Q: What does HSE06 hybrid DFT give for an O–P defect pair (O_{C}–P_{Si}) in 4H-SiC (4H polytype, charge +2, spin 1/2, on the hexagonal site of C and the quasi-cubic site of Si, about Cs symmetry, nucleus: Si with 4 C at 1.87 to 1.91 Å, 2.91 Å from the atom with the most spin) (remark: the isotropic part lacks core polarization)?
A: The A_iso(²⁹Si) is -33.5 MHz and the anisotropic part b of the silicon-29 hyperfine interaction (where A∥ = a + 2b) is -4.05 MHz.

Q: What does PBEsol on HSE06 geometries give for interstitial Si (Siᵢ) in diamond cubic Si (#227) (charge -1, spin 1/2, about C2v symmetry, nucleus: Si with 5 Si at 2.35 to 2.46 Å, 2.46 Å from the atom with the most spin, mean of 2 alike) (remark: probably depends on the cell's size; sensitive to the k-mesh; the isotropic part lacks core polarization)?
A: The A_iso(²⁹Si) is 9.23 MHz and the anisotropic part b of the silicon-29 hyperfine interaction (where A∥ = a + 2b) is 0.34 MHz.

Task: estimate the PBEsol on HSE06 geometries result for a C–P defect pair (C_{O}–P_{Si}) in low quartz (SiO₂) (charge 0, spin 1/2, about C1 symmetry, nucleus: Si with 3 O at 1.62 to 1.63 Å and 1 C at 1.77 Å, 1.77 Å from the atom with the most spin) (remark: the isotropic part lacks core polarization).
Answer: A_iso(²⁹Si) 40.3 MHz and anisotropic part b of the silicon-29 hyperfine interaction (where A∥ = a + 2b) -2.03 MHz

Q: What does DD-PBE0 on HSE06 geometries give for a Fe-on-Si substitution (Fe_{Si}) in β-Si₃N₄ (charge 0, spin 2, about Cs symmetry, nucleus: Si with 4 N at 1.71 to 1.74 Å, 3.08 Å from the atom with the most spin, mean of 6 alike) (remark: the ground state is unsure; the isotropic part lacks core polarization)?
A: The A_iso(²⁹Si) is -3.63 MHz and the anisotropic part b of the silicon-29 hyperfine interaction (where A∥ = a + 2b) is -0.67 MHz.